Ru(0001), with a quarter layer of O in hcp hollows (2×2), surface Ru atom (bonded to O and 9 Ru, and to N of the adsorbate; 1.1 Å below the adsorbate-free surface's top heavy atom; one of 2 alike) beside the adsorbed product of the step N2H4 → NHNH2* + H* (N2H4 dissociates at a bond to H), coverage 0.99 per nm²; PBEsol ΔSCF on r2SCAN+rVV10 geometries (remark: the product may have lower forms); Ru 3d5/2 core-level binding energy (CLBE, Fermi-level reference, aligned to one measured peak) 280.31 eV; Ru 3d5/2 relative binding energy (substrate line set to zero) 0.32 eV